Calculated properties

Q: What does HSE06 hybrid DFT give for GaN [P6₃/mmc] (remark: doubtful: it includes the strain energy of another functional's geometry)?
A: The total energy per atom referenced to the wurtzite (B4) structure is 634.8 meV/atom.

Task: estimate the r2SCAN meta-GGA result for BeTe [F4̄3m].
Answer: total energy per atom referenced to the wurtzite (B4) structure -6.38 meV/atom